Calculations on BaRh2Sn (R-3m, #166) (uniaxial ε_[0001] = +1.5%, ε_⊥ = 0) with hybrid DFT (HSE06) yield a density of states within about 0.2 eV of the Fermi energy of 0.417 states/eV per atom, a mean magnitude of the group velocity on the Fermi surface of 5.812 10⁵ m/s, a total energy per atom referenced to zero strain of 1.515 meV per atom and a σ (uniaxial, tension positive) of 1.184 GPa.
With SevenNet-l3i5 (machine-learned potential), we obtain for Mg3In2O6 (R3m) (remark: without LO-TO splitting) a highest-frequency Γ mode without LO–TO splitting of 638 cm-1.
Calculations on BaCd5 (P6/mmm, #191) with r2SCAN+SOC yield a ΔE_f of -0.28 eV per atom.
Calculations on Ti3WCo2 (P4/mmm, #123) with DFT-PBEsol yield a V/N of 13.7 Å3/atom.
With PBEsol+DMFT, we obtain for Ta2Mo3 (I4/mmm, #139) a largest long-lived d-shell local moment in the paramagnetic state of 0.063 μ_B, a largest instantaneous d-shell magnetic moment of 1.739 μ_B and a QP mass enhancement of 1.064.
Calculations on In3BPSb3 (R3m, #160) with DFT-PBEsol (remark: without LO-TO splitting) yield a highest-frequency Γ mode without LO–TO splitting of 529 cm-1.
Calculations on Ru2Ga3 (I4/mmm, #139) with SevenNet-l3i5 (machine-learned potential) yield a lowest zone-centre optic mode frequency (negative when imaginary) of 91.52 cm-1.
Calculations on AuGeP2 (I-42d, #122) (at the lattice parameters of CuGeP2) with DFT (r2SCAN) yield a calculated VBM–CBM gap of 0.00 eV.
With DFT-PBEsol, we obtain for CsAgTe (P4/nmm, #129) (remark: doubtful) a one-third of the trace of the high-frequency dielectric tensor of 7.186 and a n_avg (long-wavelength limit, mean over directions) of 2.681.
With DFT-PBEsol, we obtain for KCaAs (P4/nmm, #129) a bulk modulus B of 24 GPa.
With DFT-PBEsol, we obtain for Au2InGaO4 (P-6m2, #187) an elastic stiffness constant C33 of 403.0 GPa, an elastic stiffness constant C44 of 22.14 GPa, a ν_VRH of 0.373, a longitudinal sound velocity v_l (polycrystalline) of 4.521 km/s, a polycrystalline shear wave velocity of 2.031 km/s and a Debye characteristic temperature from elastic data of 288.3 K.
With DFT (r2SCAN), we obtain for Pd2PtSn (P4/mmm, #123) a V/N of 16.1 Å3/atom.
With DFT (r2SCAN), we obtain for CsK4CuO2Se (P4/mmm, #123) (uniaxial strain ε = -0.75% along [001]) (remark: without LO-TO splitting) a highest-frequency Γ mode without LO–TO splitting of 643 cm-1.
Calculations on Rb2PdS2 (Immm, #71) with DFT-PBEsol yield a total (electronic + ionic) dielectric constant of 9.3.
Calculations on TaNbSi3C5 (P3m1, #156) with DFT (r2SCAN) yield a ΔE_f of -0.05 eV per atom.
Calculations on Pb6CdSe7 (I4/mmm) with GFN1-xTB (tight binding) yield a lowest zone-centre optic mode frequency (negative when imaginary) of 14.34 cm-1.